Calculations on LaV6Sn6 (space group P6/mmm) with DFT-r2SCAN yield a lowest optical phonon frequency at Γ (imaginary shown as negative) of 71.26 cm⁻¹. Calculations on a (10$\bar{1}$1)-oriented surface of manganese antimonide (Mn$_{3}$Sb$_{2}$) (space group R$\bar{3}$m) (9.0 Å slab) with SevenNet-l3i5 (machine-learned potential) yield a surface energy σ of 0.83 J/m2. With OFR2, we obtain for Ge substituting for As in Cu3AsSSe3 (space group Cm) (1 in 4) a D(E) averaged from about 0.4 eV below to about 0.4 eV above E$_{F}$ of 0.388 states/eV per atom. With MS-B86bl, we obtain for the (110) surface of TiTaNbIr (space group F-43m) (8.9 Å film) a WF of 4.31 eV. With DFT-PBEsol, we obtain for intermetallic Ta$_{2}$Pt$_{9}$In (space group P4/mmm) a D(E) averaged from about 0.4 eV below to about 0.4 eV above E$_{F}$ of 0.642 states/eV per atom. With DFT-r2SCAN, we obtain for titanium tantalum aluminum carbide (TiTa$_{2}$AlC$_{2}$) (space group P6$_{3}$/mmc) a D(E) averaged from about 0.4 eV below to about 0.4 eV above E$_{F}$ of 0.270 states/eV per atom. Calculations on the (100) surface of In4PAs3 (space group Pmn21) (6.4 Å film) with DFT-HSE06 yield an average nearest-neighbor distance ⟨d$_{NN}$⟩ of 2.594 Å, a slab thickness d between the centres of the outermost atoms of 4.828 Å and a shortest interatomic contact of 2.517 Å. With r2SCAN+SOC, we obtain for a (110)-oriented surface of magnesium ruthenium rhodium silicide (MgRuRhSi) (space group F$\bar{4}$3m) (8.4 Å slab) a WF of 4.29 eV. With PET-OMat-S (machine-learned potential), we obtain for a neutral vacancy on the carbon sublattice ($\mathrm{V_{C}}$) (site 2 of 2) in Nb$_{2}$CN (space group P3m1) (32-site supercell, all Δμ = 0 relative to the elemental phases) a defect formation energy of 0.76 eV. Calculations on the neutral germanium self-interstitial ($\mathrm{Ge_{i}}$) in ordered Ge$_{0.75}$Si$_{0.25}$ (space group R$\bar{3}$) (64-atom host supercell, Si-rich regime) with DFT (LDA) (remark: doubtful: it includes the strain energy of another functional's geometry) yield a defect formation energy of 2.44 eV. Calculations on a (100)-oriented surface of indium aluminum antimonide (InAl$_{2}$Sb$_{3}$) (space group C2) (20.0 Å slab) with HSE12 yield a VBM depth below vacuum of 5.21 eV. With vdW-DF-cx, we obtain for a copper-on-manganese substitution ($\mathrm{Cu_{Mn}}$) (4-fold site) in manganese nickel sulfide (Mn$_{5}$NiS$_{8}$) (space group I$\bar{4}$m2) (1 out of 10) a D(E) averaged from about 0.4 eV below to about 0.4 eV above E$_{F}$ of 0.521 states/eV per atom, a spin polarization ratio near the Fermi energy of -33.69 %, a net spin magnetisation per cell of 15.55 Bohr magnetons and a maximum local spin moment of 3.203 Bohr magnetons. Calculations on intermetallic MgPd$_{5}$Al$_{2}$ (space group Fmmm) with DFT-r2SCAN yield a unit-cell parameter a of 5.779 Å, a lattice constant b of 5.785 Å, a lattice parameter c of 14.09 Å, a density of 8.604 g cm⁻³, an average nearest-neighbor distance ⟨d$_{NN}$⟩ of 2.626 Å and an average distance between Al and its 12 nearest neighbours of 2.677 Å. Calculations on InGeBr$_{3}$ (space group R$\bar{3}$) with optB88-vdW yield a calculated minimum direct energy gap of 1.687 eV. Calculations on the (001) surface of BaSnS3 (space group Pnma) (14.5 Å film) with r2SCAN+D3(BJ) yield a surface energy σ of 0.77 J/m2. Calculations on MgScRuIrZn2 (space group P1) with SOGGA yield a calculated band gap of 0.00 eV. With MACE-MPA-0 (machine-learned potential), we obtain for Zr4N5 (space group I4/m) a cell volume per atom of 13.2 Å^3/atom. Calculations on a (11$\bar{2}$0)-oriented surface of Fe (space group P6/mmm) (3.8 Å slab) with MGGAC yield a D(E) averaged from about 0.2 eV below to about 0.2 eV above E$_{F}$ of 1.013 states/eV per atom, a spin polarization ratio near the Fermi energy of -72.48 % and a maximum local spin moment of 3.002 Bohr magnetons. Calculations on a lutetium-on-hafnium substitution ($\mathrm{Lu_{Hf}}$) (site 1 of 2) in ordered Hf$_{0.5}$Ti$_{0.5}$S$_{1.25}$Se$_{0.75}$ (space group P3m1) (1 out of 8) with DFT-PBEsol (remark: doubtful: it includes the strain energy of another functional's geometry) yield a substitution energy of 0.21 eV. Calculations on Mo$_{10}$Si$_{5}$P (space group C2) with BEEF-vdW yield a D(E) averaged from about 0.4 eV below to about 0.4 eV above E$_{F}$ of 0.732 states/eV per atom. With DFT-HSE06, we obtain for a (110) film of MgSc2Ir (about 9 Å thick (on the ordered crystal's own axes), with Rh for the outermost Ir) a WF of 3.68 eV. Calculations on a neutral vacancy on the potassium sublattice ($\mathrm{V_{K}}$) in potassium niobium ruthenium oxide (K$_{2}$NbRuO$_{6}$) (space group Fm$\bar{3}$m) (30-atom supercell) with r2SCAN+rVV10 yield a D(E) averaged from about 0.4 eV below to about 0.4 eV above E$_{F}$ of 0.456 states/eV per atom. Calculations on intermetallic Fe$_{9}$Al$_{2}$In$_{10}$ (space group C2) with HSE03 (remark: doubtful: it includes the strain energy of another functional's geometry) yield a mixing energy relative to Fe$_{3}$Al$_{4}$ and Fe$_{3}$In$_{4}$ in the C2/m structure of 20.57 meV/atom. Calculations on a (11$\bar{2}$0)-oriented surface of rubidium erbium oxide (RbErO$_{2}$) (space group R$\bar{3}$m) (3.4 Å slab) with MACE-MPA-0+D3(BJ) (machine-learned potential) yield a surface energy σ of 0.93 J/m2.